Simulation summary

Hg2SeTe [Pmn21] | DFT-LDA (remark: doubtful: it includes the strain energy of another functional's geometry) | enthalpy of formation: -0.17 eV/atom
BaAlAu2Zn [I-4m2] | MACE-MPA-0 (machine-learned potential) | enthalpy of formation: -0.55 eV/atom
NaCa2AsO [P4/mmm] | r2SCAN+D3(BJ) | enthalpy of formation: -1.94 eV/atom
TiAgGa [Amm2] | PET-OMat-S (machine-learned potential) | enthalpy of formation: -0.19 eV/atom
TiPt [P2_1/m] | DFT (r2SCAN) | enthalpy of formation: -1.01 eV/atom
ZnPb3Te4 [P-43m] | DFT (r2SCAN) | enthalpy of formation: -0.29 eV/atom
ordered Sn0.5SiGe1.5N4 [Pm] | PET-OMAD-S+D3(BJ) (machine-learned potential) | enthalpy of formation: -0.51 eV/atom
In4AlSb5 [I-4m2] | DFT-LDA | enthalpy of formation: -0.09 eV/atom
SnHfSiGeO7 [P1] | DFT (PBEsol) | enthalpy of formation: -2.41 eV/atom
TaTiSiC3 [P3m1] | DFT (r2SCAN) | enthalpy of formation: -0.19 eV/atom
Be2ZnSe3 [Cc] | OFR2 | enthalpy of formation: -0.82 eV/atom
TlPN2 [Fd-3m] | hybrid DFT (HSE06) (remark: doubtful) | enthalpy of formation: -0.05 eV/atom